DFT results

Q: What does PBE0-D3(BJ) give for the gas-phase reaction ZnMe(Me-amd) → Zn(Me-amd) + Me (Me-amd: N,N'-dimethylacetamidinato) (remark: the same calculation in ωB97M-V missed its lab check)?
A: The bond dissociation energy at 298 K (as an enthalpy) is 298.8 kJ mol⁻¹ and the entropy of reaction at 298 K and 1 bar is 143 J/(mol K).